Simulation summary

[r2SCAN+rVV10] pristine CoSi2(111) terminated by a complete Si–Co–Si triple layer, N atom (in C4H12NSi; bonded to 2 C and Si, and to Si of the surface) of reacted SiH3(NEt2) (split into C4H12NSi (on Co and Si) and H (on Co and Si)), coverage 0.91 per nm² (remark: other products may be lower): N-C bond distance = 1.50 angstrom, N-Si bond distance = 1.88 angstrom, d(N–Si_surf) = 1.97 angstrom, vertical distance above the highest heavy atom of the adsorbate-free surface = 2.1 angstrom
[r2SCAN+rVV10] ZrO2(-111) (monoclinic, hydroxylated, bridging OH at 4.5 nm⁻²), N atom (in C9H24N3Zr; bonded to 2 C and Zr) of the adsorbed product of the step O-H* + Zr(NEtMe)4 → O-Zr(NEtMe)3* + HNEtMe, coverage 0.75 per nm² (remark: the product may have lower forms): N-C bond distance = 1.45 angstrom, N-Zr bond distance = 2.09 angstrom, vertical distance above the highest heavy atom of the adsorbate-free surface = 3.3 angstrom